Calculated properties

W₃GeSi₅ in Fmm2, orthorhombic, Bi-on-Si substitution (BiSi) (next to 1 Ge, 4 Si and 5 W), 1 out of 15
functional: DFT (PBEsol)
N(E) within ~0.4 eV of EF: 0.189 states/eV per atom

MgZn3O4 in C2/m
functional: HSE06 hybrid DFT
E_form: -1.84 eV atom⁻¹

(101̄0)-oriented YMg₆Ca₂ surface in P6/mmm, hexagonal, 7.9 Å thick
functional: r2SCAN meta-GGA
average distance from each atom to its closest neighbor: 3.121 Å
geometric slab thickness excluding atomic radii: 5.200 Å
min. internuclear distance: 2.952 Å

BaCaAu2As2 in P-3m1, (11-20) surface, 11.1 Å film
functional: MS1
remark: doubtful: it includes the strain energy of another functional's geometry
surface formation energy: 0.77 J m-2